Q: What does HSE06 give for neutral H at an interstitial site in TaMoS2Te2 (space group Pm) (24-atom host supercell, chemical potentials taken from the elemental phases) (remark: doubtful: it includes the strain energy of another functional's geometry)?
A: The energy of formation is -0.3 eV.

Task: estimate the HSE06 result for a neutral Si-on-Nb antisite in NbSi4C5 (space group I-4m2) (50-atom cell, from the pure elements) (remark: doubtful: it includes the strain energy of another functional's geometry).
Answer: energy of formation -1.8 eV

Q: What does rVV10 give for a neutral S vacancy (site 6 of 6) in Mo3SnS6Se2 (space group P3m1) (36-atom cell, from the pure elements)?
A: The energy of formation is 3.3 eV.

Task: estimate the r2SCAN+SOC result for a neutral P interstitial in FrKAu4P2 (space group I-4m2) (32-atom cell, from the pure elements) (remark: doubtful: it includes the strain energy of another functional's geometry).
Answer: energy of formation 1.9 eV

Task: estimate the rev-vdW-DF2 result for a neutral Ge-on-Al antisite (4-fold site) in LaAgAl4Ge2 (space group R-3m) (32-atom cell, from the pure elements) (remark: doubtful: it includes the strain energy of another functional's geometry).
Answer: energy of formation 0.9 eV

Task: estimate the HSE06 result for a neutral Ti-on-La antisite in NaLaTi2O6 (space group R3) (40-atom cell, from the pure elements) (remark: doubtful: it includes the strain energy of another functional's geometry).
Answer: energy of formation 3.0 eV

Q: What does LDA give for a neutral B interstitial in Hf4NO (space group P-1) (36-atom cell, from the pure elements) (remark: doubtful: it includes the strain energy of another functional's geometry)?
A: The energy of formation is -0.8 eV.

Task: estimate the HSE06 result for neutral antisite Ba on the Sr sublattice in BaSr2CrF8 (space group P-1) (36-atom host supercell, chemical potentials taken from the elemental phases).
Answer: energy of formation 0.1 eV

Q: What does MACE-MPA-0 (machine-learned potential) give for a neutral missing Fe atom in ZrFe4P2 (space group P42/mnm) (28-atom host supercell, chemical potentials taken from the elemental phases)?
A: The energy of formation is 1.2 eV.

Q: What does SevenNet-l3i5 (machine-learned potential) give for a neutral La vacancy (site 3 of 3) in La8GeSe7 (space group I4/mmm) (32-atom cell, from the pure elements)?
A: The energy of formation is 2.5 eV.

Task: estimate the PBEsol result for a neutral O interstitial in Nb10Mo (space group C2/m) (33-atom cell, Nb-rich).
Answer: energy of formation -3.6 eV

Q: What does MS-PBEl give for a neutral missing Sn atom in Sr3Ir4Sn4 (space group I-42m) (33-atom host supercell, chemical potentials taken from the elemental phases) (remark: doubtful: it includes the strain energy of another functional's geometry)?
A: The energy of formation is 3.2 eV.